First-principles data

Y$_2$In$_3$NpTe$_6$ (space group C2/m, monoclinic) by r2SCAN+rVV10 → energy of formation -1.07 eV/atom